First-principles data

ωB97X-D3(BJ) gives the first-order saddle point on the gas-phase protolysis pathway from SiCl(CH3)3 + PH3 to CH3SiCl(CH3)PH2 + CH4 (singlet path) an absolute frequency of the imaginary mode of 914 cm-1, a Si–H bond length (additional bond between the reactants) of 1.68 angstrom, a Mayer bond order (MBO) of the additional Si–H bond linking the reactants of 0.25 and a Σq_Hirshfeld (atoms of reactant 1) of 0.12 e.
rev-vdW-DF2 predicts that atomic N on NH-precovered Mo(321) (14.4 NH/nm²) (1.11 nm² cell) (remark: this method missed its lab check on clean surfaces; the layer rearranges into a higher form than its reference, and a lower one may exist; the search may have missed a lower arrangement of the layer) has an E_f (vs. NH3(g), H2(g)) of -0.18 eV and an E_ads − E_ads(clean surface), positive if weaker of 0.67 eV.
HSE06-D3//r2SCAN+rVV10 gives N2 on hydroxyl-covered wurtzite ZnO(0001), bridging OH density 5.6 nm⁻² (coverage 0.92 per nm², intact) (remark: not checked against measurements; the slab has an unscreened polarization field) an E_ad (negative values indicate attraction to the surface) of -0.16 eV.
RPBE//rev-vdW-DF2 predicts that the decomposition CH3CNC(CH)CH2* → CH2C(CH)N* + CH3C* on θ-CuAl2(101) with Al/Cu termination (remark: not checked against measurements) has a reaction energy at infinite separation of the adsorbed species of -0.37 eV.